DFT results

* Rh(100) + 0.9 N/nm² (adsorbed on the bare surface), simulation cell with a 1.15 nm² cross-section parallel to the surface: r2SCAN+rVV10 (remark: from a provisional projection; its electronic state is in doubt) mean ICOHP of the intact back bonds to Rh before the modification (surface Rh bonded to 1 N of the added atoms) -1.33 eV, mean ICOHP of the intact back bonds to Rh after the modification (surface Rh bonded to 1 N of the added atoms) -1.12 eV